Calculated properties

Q: What does HSE06 give for ordered Ta0.5Nb0.5Co2 (P-3m1) (P-3m1 order with 62% unlike pairs) (remark: doubtful: it includes the strain energy of another functional's geometry)?
A: The energy relative to the P63mc ordering is 4.084 meV atom⁻¹.

Task: estimate the PBEsol result for Mn3Co5 (Pmm2) (+3% biaxial strain in the (001) plane).
Answer: V/N 10.4 Å³/atom

Task: estimate the HSE06 result for NaLa2TlTe4 (P2/m).
Answer: lattice constant a 8.050 Å, b-axis length 4.647 Å, unit cell dimension c 8.313 Å, theoretical density 5.732 g/cc, mean NN distance 3.274 Å and conventional unit cell angle β 108.9 °

Q: What does PET-OMAD-S (machine-learned potential) give for In3Os (P4_2/mnm)?
A: The wavenumber of the lowest-lying optical phonon at the Brillouin zone centre (negative if imaginary) is 52.58 cm-1.

Q: What does BEEF-vdW give for HfPdAu (I4mm)?
A: The formation energy is -0.71 eV per atom.

Q: What does AM05 give for PtIrNi (P3m1) (on the lattice of PtCoNi)?
A: The D(E) averaged from about 0.2 eV below to about 0.2 eV above EF is 1.605 states/eV per atom.

Task: estimate the SCAN result for ordered GaSb0.25As0.75 (P6_3mc) (remark: doubtful: it includes the strain energy of another functional's geometry).
Answer: formation energy -0.29 eV per atom

Q: What does PBEsol give for Br2ClRb3 (P-3m1)?
A: The compression modulus is 15 GPa.

Q: What does PBEsol give for GaNbZr (I4/mmm) (+1% uniaxial strain along [110])?
A: The V/N is 18.5 Å³/atom.

Task: estimate the MACE-MPA-0 (machine-learned potential) result for Ge2InO7Sc (C2/m) (C2 order with 67% unlike pairs).
Answer: G_VRH 50.42 GPa, Young's modulus E in the Hill approximation 133.8 GPa, highest Γ-point phonon frequency of the simulation cell 913.8 cm-1, E − E(C2 order, 100% unlike pairs) -3.474 meV atom⁻¹, polycrystalline Poisson's ratio ν (Hill average) 0.327 and polycrystalline longitudinal sound velocity 6.403 km/s

Q: What does optB88-vdW give for TiBi (P63/mmc) (started as P63/mmc) (remark: doubtful: it includes the strain energy of another functional's geometry)?
A: The formation energy is -0.05 eV per atom.

Task: estimate the PBEsol result for SrReTeO6 (P312).
Answer: formation energy -1.77 eV per atom

Q: What does r2SCAN give for Cu2NiTa (Pmmn)?
A: The V/N is 12.7 Å³/atom.

Q: What does r2SCAN give for Au3NaTe4V (P-43m)?
A: The D(E) averaged from about 0.2 eV below to about 0.2 eV above EF is 0.318 states/eV per atom, the spin polarization around the Fermi energy is 92.26 % and the largest atomic spin magnetic moment is 1.577 μ_B.

Task: estimate the PBEsol result for Mg6MnO8 (Fm-3m) (+1% uniaxial strain along [001], other dimensions held).
Answer: mean NN distance 2.009 Å, minimum first-shell distance around O 1.912 Å and maximum first-shell O–neighbour separation r_max 2.120 Å

Task: estimate the MACE-MPA-0 (machine-learned potential) result for In4Ni3Pt2 (P3m1).
Answer: wavenumber of the lowest-lying optical phonon at the Brillouin zone centre (negative if imaginary) 50.18 cm-1

Q: What does PBEsol+DMFT give for AuHfMn (I4mm) (on the lattice of HfPdMn)?
A: The largest screened d-shell local moment in the paramagnetic phase is 2.767 μ_B and the max. instantaneous d moment is 3.114 μ_B.

Q: What does GW (G0W0 from PBEsol) give for CuAu-ordered In0.5Ga0.5P?
A: The calculated lowest direct bandgap is 1.597 eV.
In experiments on In0.5Ga0.5P (alloy, F-43m), the band gap is 1.98 eV.

Task: estimate the r2SCAN result for CsCuSe (Cmcm).
Answer: mh* (harmonic average over directions) 0.598 m0, G_VRH 5.90 GPa, Young's modulus E in the Hill approximation 15.74 GPa, polycrystalline Poisson's ratio ν (Hill average) 0.334 and polycrystalline longitudinal sound velocity 2.393 km/s

Q: What does HSE06 give for B2CPt2Y (I4/mmm)?
A: The V/N is 12.7 Å³/atom.

Task: estimate the HSE06 result for beta-Cl3CrRb.
Answer: calculated energy band gap 2.99 eV

Q: What does PET-OMat-S (machine-learned potential) give for Cl6CoKY (P312)?
A: The V/N is 29.8 Å³/atom.

Q: What does DD-r2SCANH give for MgMnO6Te (P312) (at 8 GPa) (remark: not the ground state)?
A: The calculated energy band gap is 4.32 eV.

Q: What does PBEsol give for Ta2Mo2CN3 (P3m1) (-0.5% uniaxial strain along [0001])?
A: The D(E) averaged from about 0.2 eV below to about 0.2 eV above EF is 0.311 states/eV per atom, the strain energy Es is 0.618 meV atom⁻¹ and the uniaxial stress (tension positive) is -3.647 GPa.

Task: estimate the PBEsol result for As3Ba2Cu3Sr (R32) (R32 order with 67% unlike pairs).
Answer: V/N 23.4 Å³/atom

Task: estimate the r2SCAN+rVV10 result for AsBrPbSr (R3m).
Answer: V/N 32.2 Å³/atom

Q: What does PBEsol+DMFT give for RuNi5Cu4 (P4/mmm)?
A: The largest screened d-shell local moment in the paramagnetic phase is 0.287 μ_B, the max. instantaneous d moment is 1.568 μ_B and the mass enhancement m*/m is 1.726.

Q: What does PBEsol give for ordered Mg0.4Cd0.6S0.8Se0.2 (I-4m2)?
A: The theoretical density is 4.007 g/cc, the mean NN distance is 2.501 Å, the lattice constant a is 4.119 Å, the unit cell dimension c is 28.97 Å and the average of the 4 shortest interatomic distances from the Cd site is 2.527 Å.

Q: What does PBEsol give for Al4CoPd3Sr2 (P-4m2) (on the lattice of Sr2CoPd3Ga4)?
A: The mean NN distance is 2.650 Å and the mean distance between the Al site and its first-shell neighbors is 2.505 Å.

Task: estimate the PBEsol result for CoIn2O6Si (R3).
Answer: largest atomic spin magnetic moment 2.560 μ_B

Task: estimate the r2SCAN result for MgZn3Se4 (P-43m).
Answer: formation energy -0.99 eV per atom

Q: What does PBEsol+DMFT give for MnNb2Se6 (C2/m) (remark: not the ground state)?
A: The largest screened d-shell local moment in the paramagnetic phase is 3.408 μ_B and the max. instantaneous d moment is 3.589 μ_B.